Simulation summary

Task: estimate the DFT-r2SCAN result for SrYCuSe2S in Cmcm (T/K = 300).
Answer: lattice thermal conductivity within one 100 nm grain (a) 2.4 W/(m K), lattice thermal conductivity within one 100 nm grain (b) 0.99 W/(m K) and lattice thermal conductivity within one 100 nm grain (c) 1.4 W/(m K)